a single Pd adatom on a pseudomorphic Pd monolayer on Cu(100) was studied in GGA-PBEsol (remark: the same calculation in r2SCAN+rVV10 missed its lab check on metal adatoms; the adatom is partly embedded, or the surface buckles under it; the added element's arrangement is assumed), where its energy of adsorption from the free atom (negative for stable adsorption) equals -3.612 eV.